1. Ti₂CGe MAX phase (P6₃/mmc): DFT (PBEsol) phonon-limited basal-plane resistivity at 300 K 14.95 micro-ohm cm, c-axis resistivity due to electron-phonon scattering at 300 K 18.70 micro-ohm cm, electron-phonon coupling strength λ 0.315, electron mean free path (EMFP) at 300 K 8.768 nm; vs measured: resistivity = 30 μΩ cm (211 MAX phase, 300 K)
2. Zn4Se3Te (R3m): r2SCAN meta-GGA ΔHf -0.75 eV/atom
3. LiCoBr4 (I-4): AM05 calculated band gap 0.00 eV
4. CsZn₄BiAs₂ (P4/mmm), -1% uniaxial strain along [001]: DFT (PBEsol) density of electronic states g(E) within roughly 0.2 eV on either side of the Fermi level 0.148 states/eV per atom, strain energy Es 0.295 meV/atom, uniaxial stress (tension positive) -0.394 GPa
5. As2Se3 (P-3m1), +1.6% biaxial strain in the (0001) plane: HSE06+D3 lattice strain perpendicular to the (0001) planes -1.047 %
6. Al4NAs3 (Amm2), +3% biaxial strain in the (010) plane: r2SCAN-L strain energy Es 16.12 meV/atom, mean biaxial stress (tension positive) 4.477 GPa
7. Cs₃TlCl₄ (I4/mmm): DSH+SOC calculated band gap 6.10 eV
8. BaBi₂ZrO₆ (R3̄), at 3 GPa: HISS+SOC calculated band gap 3.96 eV
9. Ba₃In₂O₅Se (P4/mmm): HSE06 hybrid DFT ΔHf -2.14 eV/atom
10. HfPdCuIn (F4̄3m): HSE06 hybrid DFT (remark: doubtful: it includes the strain energy of another functional's geometry) ΔHf -0.57 eV/atom
11. Mg2GeSn (I4/mmm): DFT (PBEsol) incompressibility 55 GPa
12. AgCu₂Ti (I4̄m2): PET-OMat-S (machine-learned potential) incompressibility 125 GPa